Calculated properties

## Ga4Te2SeS, nanosheet
PBEsol results
remark: doubtful
ionization potential: 5.50 eV

## YLuSi2O7 (C2), -0.8% biaxial strain in the (001) plane
vdW-DF2 results
hole effective mass (harmonic mean over directions): 2.829 mₑ

## InGa2Al3N6 (P3m1)
PET-OMat-S+D3(BJ) (machine-learned potential) results
volume: 11.6 Å³/atom

## Pb3Zr3In2N2 (P-4m2)
PBEsol results
heat of formation: -0.31 eV atom⁻¹

## ordered Sn0.125Si0.875 (Amm2)
MACE-MPA-0 (machine-learned potential) results
volume: 22.2 Å³/atom

## HfRu2N3 (P-3m1)
SevenNet-0 (machine-learned potential) results
remark: doubtful: it relaxed to a cell whose proportions differ from the given one's by over 8%
heat of formation: -0.25 eV atom⁻¹

## Ta5AlC6 (Pmmm)
PBE results
density of electronic states g(E) within roughly 0.4 eV on either side of the Fermi level: 0.277 states/eV per atom

## ZnSc2O4 spinel
SevenNet-l3i5 (machine-learned potential) results
volume: 12.2 Å³/atom